Simulation summary

DD-PBE0 on HSE06 geometries run on diamond cubic elemental silicon in Fd-3m, #227, Pt substitutional complexed with a S substitutional, charge 0, spin 1, about C3v symmetry, nucleus: Si with 4 Si at 2.36 Å, 7.7 Å from the atom with the most spin, mean of 6 alike (remark: the ground state is unsure; sensitive to the k-mesh) finished: net spin on the atom (in its Voronoi cell) = 0.014 electrons
DD-PBE0 on HSE06 geometries run on monoclinic hafnium(IV) oxide in P2_1/c, #14, La incorporated on the Hf sublattice complexed with S incorporated on the O sublattice, charge 0, spin 1/2, on the O site with 3 Hf at a mean 2.08 Å, about C1 symmetry, nucleus: Hf with 7 O at 2.05 to 2.26 Å and 1 S at 2.74 Å, 2.74 Å from the atom with the most spin (remark: this charge is never the stable one) finished: net spin on the atom (in its Voronoi cell) = -0.006 electrons
DD-PBE0 on HSE06 geometries run on cubic carbon in Fd-3m, #227, Cr substitutional, charge 0, spin 1, about Td symmetry, nucleus: Cr with 12 C at 1.78 to 2.57 Å, part of the defect and with the most spin finished: net spin on the atom (in its Voronoi cell) = 1.923 electrons
PBEsol on HSE06 geometries run on zinc-blende InP in F-43m, In on P's site, charge +3, spin 1/2, about Cs symmetry, nucleus: P with 4 In at 2.56 to 2.60 Å, 3.31 Å from the atom with the most spin, mean of 2 alike (remark: this charge is never the stable one) finished: net spin on the atom (in its Voronoi cell) = 0.070 electrons
r2SCAN on HSE06 geometries run on rutile (titanium(IV) oxide), Rh incorporated on the Ti sublattice, charge +2, spin 3/2, about C2 symmetry, nucleus: O with 3 Ti at 1.93 to 1.99 Å, 4.5 Å from the atom with the most spin, mean of 4 alike (remark: the ground state is unsure) finished: net spin on the atom (in its Voronoi cell) = 0.012 electrons
HSE06 run on HfZrO4 in Pc, Al on Zr's site next to W on Hf's site, polar orthorhombic phase, Hf and Zr in alternate (001) planes, charge -1, spin 1, about C1 symmetry, nucleus: Hf with 7 O at 2.05 to 2.25 Å, 3.53 Å from the atom with the most spin finished: net spin on the atom (in its Voronoi cell) = 0.003 electrons, net d spin on the atom (in its PAW sphere) = 0.002 electrons
HSE06 run on diamond-cubic germanium, Ta substitutional, at the measured lattice, charge -1, spin 1, about Td symmetry, nucleus: Ge with 4 Ge at 2.44 to 2.45 Å, 6.19 Å from the atom with the most spin, mean of 12 alike finished: net spin on the atom (in its Voronoi cell) = 0.004 electrons, net p spin on the atom (in its PAW sphere) = 0.001 electrons
r2SCAN on HSE06 geometries run on 4H-carborundum, C-on-Si antisite complexed with Mg incorporated on the Si sublattice, 4H polytype, charge +1, spin 3/2, on the hexagonal site of Si and the quasi-cubic site of Si, about Cs symmetry, nucleus: Si with 4 C at 1.87 to 1.88 Å, 1.87 Å from the atom with the most spin finished: net spin on the atom (in its Voronoi cell) = 0.004 electrons
PBEsol on HSE06 geometries run on ZB gallium monoarsenide, Mn incorporated on the Ga sublattice, charge 0, spin 2, about C3v symmetry, nucleus: Ga with 4 As at 2.43 to 2.46 Å, 4.04 Å from the atom with the most spin, mean of 6 alike finished: net spin on the atom (in its Voronoi cell) = 0.016 electrons
PBEsol on HSE06 geometries run on alpha-quartz germanium(IV) oxide in P3_121, #152, F incorporated on the O sublattice complexed with a Ge vacancy, charge 0, spin 1/2, about C1 symmetry, nucleus: F with 1 Ge at 1.71 Å, part of the defect, 2.91 Å from the atom with the most spin finished: net spin on the atom (in its Voronoi cell) = 0.000 electrons
r2SCAN on HSE06 geometries run on hafnon (hafnium(IV) silicate), Ti incorporated on the Hf sublattice complexed with an O vacancy, charge -2, spin 1, about Cs symmetry, nucleus: Hf with 7 O at 2.07 to 2.27 Å, 3.28 Å from the atom with the most spin finished: net spin on the atom (in its Voronoi cell) = 0.092 electrons
r2SCAN on HSE06 geometries run on β-trisilicon tetranitride in P6_3/m, #176, C incorporated on the N sublattice complexed with Mg incorporated on the Si sublattice, charge 0, spin 1/2, on the N site with 3 Si at a mean 1.73 Å, about C1 symmetry, nucleus: C with 1 N at 1.53 Å, 2 Si at 1.91 Å and 1 Mg at 2.27 Å, part of the defect and with the most spin finished: net spin on the atom (in its Voronoi cell) = 0.668 electrons